DFT results

| formula | space group | system | method | result |
|---|---|---|---|---|
| CuAgHgSnSe₂Te₂ | No. 5 | +1.6% biaxial strain in the (010) plane | r2SCAN+D3(BJ)+SOC | DOS within ~0.2 eV of E_F 0.064 states/eV per atom |
| VZr2Se3S3 | P1 | - | r2SCAN+D3(BJ) | atomic volume 22.6 A^3/atom |
| BeZnCdTe₃ | No. 9 | - | DD-RSH-CAM+SOC | calculated lowest direct bandgap 2.509 eV |
| MgSn₂Sb₂ | No. 36 | - | MACE-MPA-0 (machine-learned potential) | E_f -0.05 eV atom⁻¹ |
| TiV2Ga3 | Cmmm | - | r²SCAN | unit-cell parameter a 3.792 Å; unit-cell edge length b 11.30 Å; unit cell dimension c 3.993 Å; mass density 6.966 g/cc; average nearest-neighbor distance ⟨d_NN⟩ 2.643 Å; shortest bond length from Ga to its first coordination sphere 2.651 Å |
| Zr₂Ni₂Ga | No. 65 | - | SevenNet-l3i5 (machine-learned potential) | bulk modulus B_0 119 GPa |
| Sc2InAlN4 | Cmmm | - | rMS-RPBEl | E_f -0.97 eV atom⁻¹ |
| scandium aluminate (ScAlO₃) | No. 31 | - | r²SCAN | electron band mass 0.58 m_e |